DFT results

[HSE06] GaAlAsP (R3m): E_f = -0.56 eV/atom
[r2SCAN+U] NiHfF6 (#148): elongation ratio of the Wulff shape = 1.07, flatness of the Wulff polyhedron = 1, weighted surface energy of the Wulff shape = 0.46 J m-2, ΔE_f (5 nm particle) = -3.349 eV/atom, particle sphericity from the Wulff construction = 0.81
[PBEsol] (130) V3GaN surface (#63): specific surface energy = 1.98 J m-2
[r2SCAN+rVV10] Zn2TeSe (#115): elongation ratio of the Wulff shape = 1, flatness of the Wulff polyhedron = 1.01, proportion of the equilibrium particle surface occupied by the dominant facet type = 67 %, weighted surface energy of the Wulff shape = 0.46 J m-2, ΔE_f (5 nm particle) = -0.560 eV/atom, particle sphericity from the Wulff construction = 0.91
[r²SCAN] Sm2Mn12P7 (#174): D_calc = 6.44 g cm⁻³, energy above the lowest-energy combination of other phases = -7 meV/atom, Fermi-level density of states = 0.51 per eV per atom
[r²SCAN] Fe4RhAl2 (R-3m): maximum magnetic moment on an individual atom = 2.76 Bohr magnetons, magnetization = 0.00 T, absolute DOS spin polarization at E_F = 0.00 %, E(lowest non-FM order) − E(FM) = -12 meV per magnetic atom
[r2SCAN+rVV10] BiMgCrO5 (#14): computed E_gap = 0.14 eV
[r²SCAN] Ca2Pd9Ge3 (#15): magnetization M = 0.00 μB/atom
[r²SCAN] (10-1) Hf2CoP surface (#11), NM calculation: specific surface energy = 1.78 J m-2
[r2SCAN+rVV10] Ba3Bi5 (Cmcm): mean atomic volume = 37.5 Å3/atom
[PBEsol] (041) YSn2 surface (#63): specific surface energy = 1.06 J m-2
[r²SCAN] In2SeS2 (I41/amd), no spin: mean atomic volume = 25.6 Å3/atom
[r2SCAN+rVV10] (20-1) Cu2ZrTe3 surface (#12): adsorption energy of H2O calculated with this run's functional = -0.88 eV
[r2SCANh] HfV3O9 (#9): E_f = -2.83 eV/atom
[r²SCAN] TaNbO4 (#80): D_calc = 7.95 g cm⁻³, energy above the lowest-energy combination of other phases = 37 meV/atom, cohesion energy = 7.14 eV/atom
[r2SCAN+rVV10] Zn2SiTe4 (#82): D_calc = 5.46 g cm⁻³, energy above the lowest-energy combination of other phases = 14 meV/atom, cohesion energy = 2.93 eV/atom